CoIrP (F-43m) by r2SCAN (remark: metallic, and in good metals electrons carry most of the heat) -> Pugh's ratio B/G 2.63, longitudinal wave velocity 5.77 km s⁻¹, shear sound velocity 2.90 km s⁻¹, average sound velocity 3.25 km s⁻¹, Debye characteristic temperature 414 K, κph,min 1.2 W/m-K